amorphous InGaZnO4 generated with a cooling rate of 3 K/ps, O atom (bonded to 1 In, 1 Ga and 2 Zn; 2.55 Å from the defect) at interstitial H (charge -1; as H on metal; nearest metals Zn at 1.8 Å, Zn at 2.0 Å, Ga at 2.0 Å, Ga at 2.8 Å and Zn at 3.1 Å) by LAK on r2SCAN geometries (remark: such values missed their lab check; a learned potential made the glass; usually not the lowest form at this charge) -> nuclear quadrupole coupling constant C_Q of ¹⁷O 1.80 MHz
wurtzite AlN, Ta_Al by G₀W₀@r2SCAN + r2SCAN relaxation energies (remark: spin-orbit coupling matters here, and is left out; less sure for a partly filled d or f shell; the host's gap may be too narrow; not converged with the cell's size; not checked against measurements) -> (2+/+) defect level above the top of the valence band 3.68 eV
the reaction Al(N(CH3)2)2(Me-amd)* → Al(N(CH3)2)(Me-amd)* + N(CH3)2* on Al/Ni-terminated NiAl(110), Me-amd: N,N'-dimethylacetamidinate by r2SCAN+rVV10//rev-vdW-DF2 (remark: this method puts whole depositions too far uphill) -> ΔE_rxn (species adsorbed separately) -0.02 eV
isolated neutral Tc–La diatomic system, lowest-energy state found, classical scattering from the repulsive branch, as a function of c.m. collision energy by scalar-relativistic CCSD(T) (remark: not checked against measurements) -> transport cross section at 100 eV 5.07 Å², transport cross section at 300 eV 3.44 Å²